compound	symmetry	functional	result
ordered Mg0.8Hg0.2O	I4/m, no. 87	GGA-PBEsol	elastic stiffness c33 244.8 GPa; elastic stiffness c44 99.60 GPa; polycrystalline Poisson's ratio ν (Hill average) 0.271; v_L (polycrystal) 6.542 km s⁻¹; polycrystalline transverse sound velocity 3.668 km s⁻¹; elastic Debye temperature θ_D 554.9 K
RbAlPH	P63mc, no. 186	GGA-PBEsol	elastic stiffness c33 56.86 GPa; elastic stiffness c44 25.60 GPa; polycrystalline Poisson's ratio ν (Hill average) 0.236; v_L (polycrystal) 5.181 km s⁻¹; polycrystalline transverse sound velocity 3.046 km s⁻¹; elastic Debye temperature θ_D 362.6 K
ordered GaP0.2Sb0.8	R3m, no. 160	GGA-PBEsol	elastic stiffness c33 114.8 GPa; elastic stiffness c44 29.63 GPa; polycrystalline Poisson's ratio ν (Hill average) 0.257; empirically predicted hardness H_V 4.892 GPa; v_L (polycrystal) 4.292 km s⁻¹; polycrystalline transverse sound velocity 2.456 km s⁻¹
CaYPd4Mg2	P-6m2, no. 187	GGA-PBEsol	elastic stiffness c33 113.2 GPa; elastic stiffness c44 32.48 GPa; polycrystalline Poisson's ratio ν (Hill average) 0.322; v_L (polycrystal) 4.366 km s⁻¹; polycrystalline transverse sound velocity 2.235 km s⁻¹; elastic Debye temperature θ_D 277.7 K
SrCaNCl	R3m, no. 160	GGA-PBEsol	elastic stiffness c33 103.2 GPa; elastic stiffness c44 32.21 GPa; polycrystalline Poisson's ratio ν (Hill average) 0.245; v_L (polycrystal) 5.418 km s⁻¹; polycrystalline transverse sound velocity 3.149 km s⁻¹; elastic Debye temperature θ_D 380.5 K
Ru6Ge2Si	P-6, no. 174	GGA-PBEsol	elastic stiffness c33 374.8 GPa; elastic stiffness c44 125.0 GPa; polycrystalline Poisson's ratio ν (Hill average) 0.337; v_L (polycrystal) 5.930 km s⁻¹; polycrystalline transverse sound velocity 2.940 km s⁻¹; elastic Debye temperature θ_D 409.2 K
ordered RhNiAs0.5P0.5	P4mm, no. 99	GGA-PBEsol	elastic stiffness c33 412.9 GPa; elastic stiffness c44 83.40 GPa; direction-averaged Drude plasma frequency 3.253 eV; in-plane Drude plasma frequency 3.434 eV; ω_p ∥ c 2.859 eV; orientation-averaged ρλ product 29.53 10⁻¹⁶ Ω m²
MgY2ScO	P4/mmm, no. 123	GGA-PBEsol	elastic stiffness c33 117.0 GPa; elastic stiffness c44 61.72 GPa; polycrystalline Poisson's ratio ν (Hill average) 0.253; v_L (polycrystal) 5.700 km s⁻¹; polycrystalline transverse sound velocity 3.279 km s⁻¹; elastic Debye temperature θ_D 397.0 K
Cs2CaH2F2	I4/mmm, no. 139	PBE0+SOC	elastic stiffness c33 30.33 GPa; elastic stiffness c44 8.54 GPa; polycrystalline Poisson's ratio ν (Hill average) 0.251; v_L (polycrystal) 3.401 km s⁻¹; polycrystalline transverse sound velocity 1.961 km s⁻¹; elastic Debye temperature θ_D 228.2 K
TiW5Sb2	P-4m2, no. 115	GGA-PBEsol	elastic stiffness c33 419.4 GPa; elastic stiffness c44 94.48 GPa; polycrystalline Poisson's ratio ν (Hill average) 0.304; v_L (polycrystal) 5.032 km s⁻¹; polycrystalline transverse sound velocity 2.669 km s⁻¹; elastic Debye temperature θ_D 349.5 K
Ca2ZnNSb	P4/mmm, no. 123	HSE06 hybrid DFT	elastic stiffness c33 136.8 GPa; elastic stiffness c44 62.96 GPa; polycrystalline Poisson's ratio ν (Hill average) 0.208; v_L (polycrystal) 5.409 km s⁻¹; polycrystalline transverse sound velocity 3.285 km s⁻¹; elastic Debye temperature θ_D 397.2 K
MoCrN	P4/nmm, no. 129	HSE12s	elastic stiffness c33 626.3 GPa; elastic stiffness c44 100.4 GPa; polycrystalline Poisson's ratio ν (Hill average) 0.292; v_L (polycrystal) 8.152 km s⁻¹; polycrystalline transverse sound velocity 4.417 km s⁻¹; elastic Debye temperature θ_D 676.1 K